Calculations on wolframite-type scandium tantalate (biaxially strained by -0.75% in the (010) plane) with HSE yield a lowest optical phonon at the zone centre (negative if imaginary) of 119.1 cm⁻¹. Calculations on ZrTa (P4/nmm) with vdW-DF-cx yield a volume of 20.0 Å³/atom. Calculations on lithium peroxide (LiO) (No. 187) with GGA-PBEsol yield a lowest optical phonon at the zone centre (negative if imaginary) of 224.1 cm⁻¹. With CHGNet 0.3.0+D3(BJ) (machine-learned potential), we obtain for MgBe2SeS2 (No. 9) (under uniaxial strain of +2.4% in the [001] direction, other dimensions fixed) a lowest optical phonon at the zone centre (negative if imaginary) of 74.12 cm⁻¹. With r²SCAN, we obtain for intermetallic BaMgCu (No. 129) a formation energy of -0.01 eV/atom. With HSEsol, we obtain for intermetallic Ti2ZnGa (No. 123) a calculated band gap of 0.00 eV. Calculations on LaLuNb2O8 (I-4) with GGA-PBEsol yield a calculated smallest direct gap of 3.930 eV. Calculations on TaW3 (Immm) with HSE (remark: doubtful: it includes the strain energy of another functional's geometry) yield a formation energy of -0.10 eV/atom. Calculations on MgZn3S2Se2 (No. 5) with PET-OMAD-S (machine-learned potential) yield an energy of mixing from Mg2SSe and Zn2SSe in the I-42d structure of 8.613 meV/atom. With DFT-LDA, we obtain for inverse perovskite Ti3InN (uniaxial strain ∥ [001]: +3%) an energy relative to the unstrained cell of 1.600 meV/atom and a uniaxial stress, positive in tension of 2.387 GPa. Calculations on As3PSe6 (Pm) with vdW-DF3-opt2 (remark: doubtful: it includes the strain energy of another functional's geometry) yield a formation energy of -0.08 eV/atom. With GGA-PBEsol, we obtain for Ba2PtSi (barium platinum silicide) (No. 160) a volume of 35.5 Å³/atom.